When the (10-10) face of rhombohedral barium hafnium sulfide (BaHfS₃) in No. 167 (film 6.1 angstroms in thickness) is calculated with DFT-HSE06, the theoretical band gap E_g is 2.78 eV. We ran DFT-PBEsol on the (100) surface of ZrInTe in I4/mmm (8.0 Å film) and found that its theoretical band gap E_g is 0.00 eV. When hexagonal CaY₃(11-20) surface in No. 187 (film 5.4 angstroms in thickness) is calculated with DFT-HSE06, the theoretical band gap E_g is 0.00 eV. We ran DFT-PBEsol on a (010) film of TiRh₂ (roughly 12 Å in thickness, outermost Ti sites occupied by Mn) and found that its theoretical band gap E_g is 0.00 eV. We ran DFT-HSE06 on orthorhombic BeHgS₂(100) surface in No. 33 (film 12.8 angstroms in thickness) and found that its theoretical band gap E_g is 2.72 eV. We ran DFT-r2SCAN on cubic Sc₆Si₂C(111) surface in No. 225 (film 10.0 angstroms in thickness) and found that its theoretical band gap E_g is 0.00 eV. We ran DFT-HSE06 on the (11-20) surface of BaIrPtO6 in P312 (10.6 Å film) (remark: doubtful) and found that its theoretical band gap E_g is 1.26 eV. We ran DFT-HSE06 on tetragonal TaW₅Pt₂ in No. 115 and found that its theoretical band gap E_g is 0.00 eV.